Simulation summary

r2SCAN run on Ba2Zn3Ag [R-3m, no. 166] finished: resistivity times mean free path, ρλ (along c) = 15.64 10⁻¹⁶ Ω m²
PBEsol run on CuNiIn3 [P3m1], on the lattice of PdNiIn3 finished: resistivity times mean free path, ρλ (along c) = 20.27 10⁻¹⁶ Ω m²
PBEsol run on LuNi2B2C [I4/mmm, no. 139], uniaxial [001] strain of +1.5%, laterally clamped finished: resistivity times mean free path, ρλ (along c) = 9.446 10⁻¹⁶ Ω m², energy relative to the unstrained cell = 2.406 meV/atom, uniaxial stress, positive in tension = 5.029 GPa
PBEsol run on Pt2Al3 [I4/mmm, no. 139], with the lattice vectors of Ru2Al3 finished: resistivity times mean free path, ρλ (along c) = 14.85 10⁻¹⁶ Ω m²
r2SCAN run on TiTaAu [P4/nmm] finished: resistivity times mean free path, ρλ (along c) = 18.43 10⁻¹⁶ Ω m²
PBEsol run on WPtAu [I4mm], on the lattice of WPtNi finished: resistivity times mean free path, ρλ (along c) = 11.62 10⁻¹⁶ Ω m²
PBEsol run on TaAl5 [P4/mmm, no. 123] finished: resistivity times mean free path, ρλ (along c) = 9.082 10⁻¹⁶ Ω m²
PBEsol run on Ti3N2 [R3m] finished: resistivity times mean free path, ρλ (along c) = 13.22 10⁻¹⁶ Ω m²
r2SCAN run on SrRuSi3 [I4mm, no. 107] finished: resistivity times mean free path, ρλ (along c) = 20.22 10⁻¹⁶ Ω m²
r2SCAN run on MgNiP [P4/nmm] finished: resistivity times mean free path, ρλ (along c) = 17.62 10⁻¹⁶ Ω m²
r2SCAN run on Y3AgZn2 [P-3m1] finished: resistivity times mean free path, ρλ (along c) = 18.12 10⁻¹⁶ Ω m²
r2SCAN run on Ta2Rh2In [I4/mmm, no. 139] finished: resistivity times mean free path, ρλ (along c) = 11.63 10⁻¹⁶ Ω m²